First-principles data

With HSE06 hybrid DFT, we obtain for Pb6STe5 (space group C2/m) (remark: doubtful) a hole mass (harmonic mean over directions) of 0.118 m_e. Calculations on trigonal Ca₂TeCl₂ (space group P3̄m1, #164) with DFT (PBEsol) (remark: doubtful) yield a hole mass (harmonic mean over directions) of 0.583 m_e. Calculations on rhombohedral NaSnP (space group R3m, #160) with r2SCAN meta-GGA yield a hole mass (harmonic mean over directions) of 0.499 m_e. With DFT (PBEsol), we obtain for monoclinic Cs₂TlInI₄ (space group P2/m, #10) (remark: doubtful) a hole mass (harmonic mean over directions) of 1.106 m_e. With r2SCAN+D3(BJ)-ATM, we obtain for monoclinic Hf₂ZrS₅Se (space group Cm, #8) a hole mass (harmonic mean over directions) of 0.786 m_e. Calculations on Ag2HgSnSe2S2 (space group C2) with HSE06 hybrid DFT yield a hole mass (harmonic mean over directions) of 0.274 m_e and an energy of mixing from Ag2HgSnS4 and Ag2HgSnSe4 in the I-42m structure of 1.158 meV/atom. Calculations on Cs3RbTe2 (space group P-4m2) with DFT-LDA yield a hole mass (harmonic mean over directions) of 1.566 m_e, a shear modulus (Hill average) of 4.30 GPa, a Young's modulus (Hill average) of 11.67 GPa, an elastic constant C11 of 19.36 GPa and an elastic constant C12 of 11.46 GPa. With DFT (PBEsol), we obtain for tetragonal AlNbO₄ (space group I4̄m2, #119) a hole mass (harmonic mean over directions) of 2.608 m_e, a shear modulus (Hill average) of 67.29 GPa, a Young's modulus (Hill average) of 180.1 GPa, an elastic constant C11 of 365.4 GPa and an elastic constant C12 of 119.3 GPa. With optB88-vdW, we obtain for rhombohedral YInSTe (space group R3m, #160) a hole mass (harmonic mean over directions) of 0.327 m_e. With DFT-LDA, we obtain for Cs2CaI4 (space group I4/mmm) a hole mass (harmonic mean over directions) of 1.714 m_e. With r2SCAN meta-GGA, we obtain for monoclinic AcLu₃O₆ (space group Cm, #8) (remark: doubtful) a hole mass (harmonic mean over directions) of 1.336 m_e. Calculations on monoclinic CaPb₂I₆ (space group C2/m, #12) with r2SCAN+rVV10 yield a hole mass (harmonic mean over directions) of 0.772 m_e. With DFT (PBEsol), we obtain for triclinic ordered In₀.₅Al₀.₅S (space group P1̄, #2) a hole mass (harmonic mean over directions) of 0.502 m_e, a shear modulus (Hill average) of 11.49 GPa, a Young's modulus (Hill average) of 29.67 GPa, a Poisson's ratio (Hill average) of 0.291 and a longitudinal speed of sound in a polycrystal of 3.256 km/s. With AM05, we obtain for orthorhombic Ba₄AsBr₅ (space group Immm, #71) a hole mass (harmonic mean over directions) of 2.401 m_e. Calculations on monoclinic ordered Mg₀.₂₅Cd₀.₂₅Zn₀.₅S (space group Cm, #8) with optB86b-vdW yield a hole mass (harmonic mean over directions) of 0.435 m_e. Calculations on Cs2RbKClF3 (space group Pm) with PBEsol+D3(BJ) (remark: doubtful) yield a hole mass (harmonic mean over directions) of 2.140 m_e.